First-principles data

Within PBE+D3, In6As2PSb3 in P31m, #157 (remark: doubtful: it includes the strain energy of another functional's geometry) is found to have a formation energy of -0.1 eV/atom.